First-principles data

compound; symmetry; method; result
Mg₈SeTe₇; No. 25; HSE06; "calculated direct gap Eg,dir 3.051 eV; directional harmonic mean hole mass ⟨1/mh*⟩⁻¹ 0.448 m_0"
CaMg₂As₂O₈; No. 148; revM06; calculated direct gap Eg,dir 7.670 eV